clean (100) surface of tungsten, one impact of a neutral 25 eV He atom, incident along the normal, on a line that passes 1.29 Å from W at the top and 1.64 Å from W at the top, slab at 0 K, depths below the host's highest atom, negative above it by r²SCAN molecular dynamics (remark: one trajectory, not a mean) → ΔE_pot(t = 61.2 fs) 2.94 eV, ΔE_pot(t = 104.2 fs) 2.83 eV
Br-passivated 2×1 Si(100) surface with each dimer atom capped by a single Br, one impact of a neutral 25 eV Ar atom, incident along the normal, on a line that passes 0.93 Å from Br 2.1 Å above the top and 0.70 Å from Si at the top, slab at 0 K, depths below the host's highest atom, negative above it by r²SCAN molecular dynamics (remark: one trajectory, not a mean) → ΔE_pot(t = 38.5 fs) 2.77 eV, ΔE_pot(t = 47.4 fs) 2.21 eV, ΔE_pot(t = 69.7 fs) 10.49 eV, ΔE_pot(t = 97.2 fs) 6.51 eV, ΔE_pot(t = 117.9 fs) 10.00 eV, ΔE_pot(t = 159.9 fs) 12.81 eV
bare Pt(111), one impact of a neutral 14.3 eV Xe atom, incident at 45° from the normal, on a line that passes 1.17 Å from Pt at the top and 1.94 Å from Pt at the top, slab at 0 K, depths below the host's highest atom, negative above it by r²SCAN molecular dynamics (remark: one trajectory, not a mean) → ΔE_pot(t = 84.3 fs) 5.95 eV, ΔE_pot(t = 92.6 fs) 4.89 eV, ΔE_pot(t = 134.2 fs) 3.90 eV, ΔE_pot(t = 173.5 fs) 4.08 eV, ΔE_pot(t = 232 fs) 4.22 eV, ΔE_pot(t = 271.1 fs) 3.58 eV